First-principles data

Crystal; Symmetry; Case; Method; Remark; Surface energy [J/m2]
Hf4VN4; I4/m; (100) surface, 3.4 Å film; PET-OMat-S (machine-learned potential); -; 1.77
Zr3Ta2C5; C2/m; (100) slab, 4.7 Å slab; DFT (r2SCAN); -; 4.33
RuIr4Co3; P4/mmm; (110) slab, 5.6 Å slab; DFT (r2SCAN); doubtful; 2.82
YScSi; I4/mmm; (100) slab, 8.3 Å slab; rMS-RPBEl; doubtful: it includes the strain energy of another functional's geometry; 1.27
Sc2MoSi2; P4/mbm; (100) slab, 13.3 Å slab; DFT-LDA; doubtful: it includes the strain energy of another functional's geometry; 2.52
Sc2Ti2CBi2; I4/mmm; (001) slab, 14.9 Å slab; DFT (PBEsol); -; 0.58
BaIrSnGe; P4/nmm; (100) slab, 10.5 Å slab; DFT-LDA; doubtful: it includes the strain energy of another functional's geometry; 0.75
YFe6Si6; P6/mmm; (10-11) slab, 7.4 Å slab; DFT (PBEsol); -; 2.25
Pd3Au4Cu; C2/m; (010) slab, 8.0 Å slab; r2SCAN+SOC; doubtful: it includes the strain energy of another functional's geometry; 1.42
FeCo3Ge; Cmcm; (010) surface, 14.1 Å film; DFT (r2SCAN); -; 2.88
AuPd2InSn2; P-3m1; (10-10) slab, 15.9 Å slab; PET-OMat-S (machine-learned potential); doubtful: the cells may differ in a second way, such as a distortion that only some of them made, so their differences needn't come from the stated change; 0.39
Co4Pt5Ni; P4/mmm; (110) slab, 7.5 Å slab; DFT (r2SCAN); -; 2.18
Ca2Pd6Sn; P-3m1; (0001) slab, 11.9 Å slab; DFT (PBEsol); -; 1.10
Ti4Nb4Zn; I4/mmm; (100) slab, 9.4 Å slab; DFT (PBEsol); -; 2.30
TiMnSb; Pnma; (010) slab, 7.6 Å slab; DFT-LDA; doubtful: it includes the strain energy of another functional's geometry; 1.61
CrMnAl; I4mm; (100) surface, 7.1 Å film; MACE-MPA-0 (machine-learned potential); -; 2.56